DFT results

Compound; Symmetry; Method; Remark; Frequency of the lowest Γ-point optical mode (negative values denote imaginary frequencies) [1/cm]
ordered In0.4Al0.6P0.4As0.6; Imm2; DFT-PBEsol; -; 43.39
intermetallic Mg3Y3Ir2Au; P-62m; DFT-PBEsol; -; 78.26
intermetallic MoNi3; P6_3/mmc; DFT-PBEsol; -; 130.3
MoFe4; I4/m; EAM (force field); -; 171.3
scandium aluminum silicide ScAl2Si2; P-3m1; PET-OMAD-S (machine-learned potential); -; 159.2
intermetallic SrCaAg3; Cmcm; PET-MAD-S 1.6 (machine-learned potential); -; 38.82
In3NAsSb; Cm; DFT-PBEsol; -; 39.93
HgTeSe2; C2/m; DFT (LDA); doubtful: it relaxed to a cell whose proportions differ from the given one's by over 8%; 52.42
intermetallic IrRhCo2; I-4m2; DFT-PBEsol; -; 166.4
intermetallic Pd4Ag3Ga; I4/mmm; MACE-MPA-0 (machine-learned potential); -; 81.23
intermetallic Zr4FeCu3; P4/mmm; EAM (force field); -; 78.45
Nb5Mn4Ru; P4/mmm; MACE-MPA-0 (machine-learned potential); -; 54.41
Ag2AsS3; Imm2; DFT-PBEsol; -; 38.65
Ta4NbW5; P4/mmm; PET-MAD-S 1.6 (machine-learned potential); -; 39.78
Ti2Cu3Si; P63/mmc; PET-OMat-S (machine-learned potential); -; 113.0
intermetallic Nb2W3Mo6; C2/m; PET-OMAD-S (machine-learned potential); -; 61.27